Calculated properties

rev-vdW-DF2 run on α-cristobalite SiO2(101) with 4.9 single silanols per nm², band of the torsion of OH bonded to Hf (one mode per cell) at the reacting site after the step Hf-O-H* + Ti(OMe)4 → Hf-O-Ti(OMe)3* + MeOH (earlier: HfCl4 binds at O-H and loses Cl as HCl, then H2O replaces the grafted group's Cl with OH, releasing HCl (three times)), 1.6 nm² cell (remark: not checked against measurements; the product may have lower forms; less sure, as it couples to atoms that were held) finished: IR intensity per cell with the field normal to the surface = 2.4 km/mol